* ZnCd$_{5}$O$_{6}$ in #157: r2SCAN+SOC volume per atom 15.4 Å³ per atom
* TiV3Mo4Pd4 in I4mm: GGA-PBEsol volume per atom 14.5 Å³ per atom